DFT results

Q: What does r2SCAN give for LiRh intermetallic [Pm-3m]?
A: The heat of formation is 0.1 eV/atom.

Task: estimate the r2SCAN result for Hf4Rh5Ir [Cmmm].
Answer: heat of formation -0.9 eV/atom